We ran r²SCAN on TiNb2B2 [P4/mbm, tetragonal] and found that its per-atom electron population of the occupied Ti(3d) states is 2.8, its occupied Ti 3d band centre relative to E_F is -1.39 eV, its per-atom electron population of the occupied Nb(4d) states is 4.2, its occupied Nb 4d band centre relative to E_F is -2.26 eV, its per-atom electron population of the occupied B(2p) states is 2.5 and its occupied B 2p band centre relative to E_F is -3.05 eV.
When YRu2RhC [P4/mmm, tetragonal] is calculated with r²SCAN, the resistivity–mean free path product along the worst axis is 15.9 ×10⁻¹⁶ Ω m².
When CH7F5N4Zr [Pnma, orthorhombic] is calculated with r²SCAN+rVV10, the electron density-of-states effective mass is 18 m₀, the 300 K effective density of conduction-band states N_C is 1.9e+21 per cm³, the ΔE to next CB is 0.00 eV, the hole effective mass m_h* is 36 m₀, the hole density-of-states effective mass is 21 m₀ and the valence band effective density of states N_v at 300 K is 2.5e+21 per cm³.
When Li4Ni3Mn(PO4)4 [Pm] is calculated with HSE, the theoretical E_g^dir is 4.28 eV.
We ran r²SCAN shifted to the HSE06 gap on magnesium tin nitride [I-42d, tetragonal] and found that its n(0) is 2.30, its ε_inf is 5.28, its n at 589 nm is 2.53, its optical anisotropy Δn in the long-wavelength limit is 0.019, its birefringence value (Δn) at λ = 589 nm is 0.026 and its direct-transition absorption onset at α = 1 × 10⁴ cm⁻¹ is 2.19 eV.
We ran r²SCAN on CaIn2HfO6 [R3] and found that its average Bader charge of Ca is 1.60 e, its average Bader charge of In is 1.94 e, its average Bader charge of Hf is 2.70 e and its average Bader charge of O is -1.36 e.
We ran r²SCAN on LaRuZn4 [Cmmm, orthorhombic] and found that its Bader volume averaged over La sites is 24.1 Å3, its Bader volume averaged over Ru sites is 20.2 Å3 and its Bader volume averaged over Zn sites is 19.1 Å3.
We ran r²SCAN+rVV10 on C6H9N3O5S [Cc, monoclinic] and found that its electron effective mass m_e* along the c direction is 7.8 m₀, its conduction-band effective mass along b is 11 m₀ and its m_e* (⊥ bc) is 33 m₀.